Computed values

one Cr atom on free-standing pristine graphene, at 4% biaxial tension, at its deepest site by r2SCAN+rVV10 => out-of-plane distance from the center plane of the sheet 2.01 angstrom, Bader charge on the Cr atom 0.51 e, shortest Cr-C distance 2.50 angstrom
one B atom on free-standing monolayer h-BN with a four-atom hole (one B and its three neighbours), at the transition state for passing through by r2SCAN+rVV10 (remark: bonds of the sheet break open; changing places with one of the sheet's atoms may be far easier) => vertical distance from the central plane of the sheet 0.00 angstrom, B Bader charge -1.07 e, B magnetic moment integrated in the PAW sphere 0.29 μB, shortest distance from the guest B to the sheet's B 1.55 Å, max. atomic displacement (sheet) 0.41 angstrom, ΔE_def of the membrane 2.24 eV
individual Pb atom on a free-standing 1H-MoTe2 membrane with a single-atom Mo vacancy, at the transition state for passing through by r2SCAN+rVV10 => out-of-plane distance from the center plane of the sheet 2.01 angstrom, Bader charge on the Pb atom 0.53 e, Hirshfeld atomic spin moment, Pb 0.07 μB, total spin magnetic moment 0.0 μB, shortest Pb-Te distance 2.75 angstrom, energy penalty for distorting the sheet 1.96 eV
one C atom on free-standing pristine monolayer 1H-MoS2, at a site where it displaces an atom of the sheet by r2SCAN+rVV10 (remark: bonds of the sheet break open) => vertical distance from the central plane of the sheet 1.24 angstrom, lateral offset from the center of the defect 1.83 angstrom, shortest guest–sheet C–S distance 1.62 angstrom, shortest guest–sheet C–Mo distance 2.20 angstrom
one O atom on free-standing monolayer h-BN, four-atom hole around one N (that N and its three neighbours removed), at the transition state for passing through by r2SCAN+rVV10 (remark: bonds of the sheet break open) => vertical distance from the central plane of the sheet 0.00 angstrom, O Bader charge -0.37 e, O magnetic moment integrated in the PAW sphere 0.00 μB, shortest guest–sheet O–N distance 1.44 angstrom, max. atomic displacement (sheet) 0.33 angstrom, ΔE_def of the membrane 0.34 eV
one F atom on free-standing monolayer 1H-WS2 lacking two S atoms, one from each face and as near each other as possible, where it lands by r2SCAN+rVV10 => vertical distance from the central plane of the sheet 1.37 angstrom, F Bader charge -0.71 e, F magnetic moment integrated in the PAW sphere 0.00 μB, shortest guest–sheet F–W distance 2.19 angstrom, max. atomic displacement (sheet) 0.15 angstrom, net magnetic moment 1 μB
one S atom on free-standing graphene with a single C vacancy whose 3 rim atoms are replaced by N, where it lands by r2SCAN+rVV10 => vertical distance from the central plane of the sheet 1.36 angstrom, S Bader charge 0.82 e, S magnetic moment integrated in the PAW sphere 0.06 μB, shortest guest–sheet S–N distance 1.72 angstrom, max. atomic displacement (sheet) 0.62 angstrom, net magnetic moment 1 μB
one Cr adatom on freestanding perfect 1H-WSe2 monolayer with the in-plane lattice expanded by 2% biaxially, at the transition state for passing through by r2SCAN+rVV10 => out-of-plane distance from the center plane of the sheet 0.84 angstrom, Bader charge on the Cr atom 0.72 e, Hirshfeld atomic spin moment, Cr 1.79 μB, total spin magnetic moment 2 μB, shortest Cr-Se distance 2.29 angstrom, shortest Cr-W distance 2.34 angstrom
one Cl atom on free-standing monolayer 1H-MoS2 lacking two S atoms, one from each face and as near each other as possible, at the transition state for passing through by r2SCAN+rVV10 (remark: bonds of the sheet break open) => vertical distance from the central plane of the sheet 0.00 angstrom, Cl Bader charge -0.68 e, Cl magnetic moment integrated in the PAW sphere 0.01 μB, shortest guest–sheet Cl–Mo distance 2.22 angstrom, max. atomic displacement (sheet) 0.64 angstrom, ΔE_def of the membrane 3.77 eV
one Si atom on unsupported pristine monolayer WSe2 in the 1H phase, at the transition state for passing through by r2SCAN+rVV10 (remark: bonds of the sheet break open; new bonds form within the sheet) => vertical distance from the central plane of the sheet 0.52 angstrom, Si Bader charge 1.03 e, Si magnetic moment integrated in the PAW sphere 0.00 μB, shortest guest–sheet Si–Se distance 2.23 angstrom, shortest guest–sheet Si–W distance 2.32 angstrom, max. atomic displacement (sheet) 1.28 angstrom